Task: estimate the transition-state theory on r2SCAN+rVV10 with PBEsol's prefactor result for the isolated Cu adatom on Ru(0001) at an A step (square microfacet) (remark: this method missed its lab check on barriers; the slab's magnetism may be an artefact).
Answer: ledge-diffusion hop rate per path along the step bottom at 25 °C 4600 s⁻¹, ledge-diffusion hop rate per path along the step bottom at 100 °C 310000 s⁻¹, ledge-diffusion hop rate per path along the step bottom at 250 °C 3.7e+07 s⁻¹ and ledge-diffusion hop rate per path along the step bottom at 400 °C 5.2e+08 s⁻¹